Simulation summary

| Compound | System | Method | Remark | Result |
|---|---|---|---|---|
| AB-type thermal ALD of MoSi2 on silicon-terminated hexagonal MoSi2(10-11) (A = MoBr4, B = Si3H8) | doses: 10 Pa for 2 s then 100 Pa for 10 s, with 5 s purges | a mean-field microkinetic model on RPBE//rev-vdW-DF2 (worse than guessing on published processes) | this model missed its lab check; growth from the precursor alone may be false; some by-products' volatility is assumed; saturation is unsure, as dense layers rebuild the surface; etching; that may be false, as this functional puts deposition too far uphill; etching may be this functional's error | net Mo growth per cycle at 400 °C -0.52 atoms/nm²; net Si growth per cycle at 400 °C -1.0 atoms/nm² |
| thermal ALD of Mo on Mo(111) from Mo(N(CH3)2)4, then N2H4 | doses: 10 Pa for 2 s then 100 Pa for 10 s, with 5 s purges | a mean-field microkinetic model on optB88-vdW//rev-vdW-DF2 (worse than guessing on published processes) | this model missed its lab check; the model has no sink for the precursor's carbon, so any that stays limits growth; saturation is unsure, as dense layers rebuild the surface; no growth of Mo, with solid MoC favoured; that may be false, as this functional puts deposition too far uphill | net Mo growth per cycle at 300 °C 0.13 atoms/nm²; net Mo growth per cycle at 400 °C 0.13 atoms/nm² |